According to PBEsol, a (100)-oriented surface of B2 Co1 Ni1 (space group P2_1/m) (11.1 Å film) has a surface energy of 2.90 J/m2.

According to WC, a neutral Ta vacancy in TaN (space group P-3m1) (36-atom cell, N-rich) (remark: doubtful: it includes the strain energy of another functional's geometry) has a formation energy of 0.08 eV.

According to SevenNet-0 (machine-learned potential), ordered ZnS0.2Se0.4Te0.4 (space group R3m) has a volume of 25.2 Å³/atom.

According to PBEsol, a (110)-oriented surface of Se1 Te1 (space group P4/mmm) (17.2 Å film) (remark: doubtful) has a density of states within about 0.2 eV of the Fermi level of 0.594 states/eV per atom.

At the PBEsol level, Cd6ZnTe7 (space group Cm) shows a calculated widest gap near the Fermi level of 0.686 eV and a calculated gap between filled and empty levels of 0.686 eV.

According to PBE0@PBE, a neutral carbon-site vacancy (site 3 of 3) in 6H-SiC (space group P6_3mc) (48-atom cell) (remark: doubtful: the step to a band edge, which was taken from another method's bands, may not hold here) has a calculated gap between filled and empty levels of 0.816 eV.

At the PBE level, As1 Ga3 P2 (space group Imm2) shows a lattice constant a of 3.950 Å, a lattice constant b of 11.84 Å, a lattice constant c of 5.580 Å, a density of 4.403 g/cm³, a mean distance to the nearest neighbour of 2.398 Å and a shortest distance between two atoms of 2.385 Å.

According to r2SCAN, arsenic-site sulfur in As2 Cu2 Sr1 (space group P-3m1) (16.7% S) has a density of states within about 0.4 eV of the Fermi level of 0.605 states/eV per atom.

According to PBE, a (0001)-oriented surface of phenacite-type Ge3N4 (4.7 Å film) has an ionization potential of 6.11 eV.

At the r²SCAN+rVV10 level, a (001)-oriented surface of ordered Si0.5Ge0.5 (space group C2/c) (7.2 Å film, hydrogen-capped) shows an ionization potential of 4.69 eV.

According to PBEsol, a neutral silicon-site vacancy in sinoite (Si2N2O) (30-atom cell, from the pure elements) has a formation energy of 13.23 eV.

According to PBEsol, a neutral carbon interstitial defect in N3 Nb2 Ta1 (space group P-6m2) (24-atom cell) has a density of states within about 0.4 eV of the Fermi level of 0.207 states/eV per atom.